formula	theory	remark	result
Ge_(1−x)Si_x (x = 50%) doped with 10^19.5 cm⁻³ Ga and grown at 900 °C	r2SCAN	-	log₁₀ of the valence-band hole concentration in cm⁻³ 19.50; solute supersaturation Δμ -0.549 eV
AlSb–30% GaSb solid solution with 10^18.5 cm⁻³ Zn doping, grown at 520 °C (anion share 0.5)	r2SCAN	-	log₁₀ of the valence-band hole concentration in cm⁻³ 18.50; solute supersaturation Δμ -0.627 eV
4H polytype of SiC containing 10^17.5 Al dopant atoms/cm³ after 2000 °C growth in a 10^−1 bar hydrogen ambient with anion share 0.5 followed by annealing at 1200 °C	r2SCAN	hydrogen from H2 or its compound with the anion, whichever gives it the lower chemical potential	log₁₀ of the valence-band hole concentration in cm⁻³ 17.09; acceptor ionization energy 0.160 eV; log10 of the compensating charge density in e/cm³ 13.54; log₁₀ of the solute saturation concentration in cm⁻³ 20.39; solute supersaturation Δμ -1.95 eV
boron-doped 4H-SiC with a doping concentration of 10^18.8 cm⁻³, grown at 2200 °C, an anion share of 0.9 and a hydrogen pressure of 10^−1 bar	r2SCAN	hydrogen from H2 or its compound with the anion, whichever gives it the lower chemical potential	log₁₀ of the valence-band hole concentration in cm⁻³ 18.01; acceptor ionization energy 0.165 eV; solute supersaturation Δμ -0.763 eV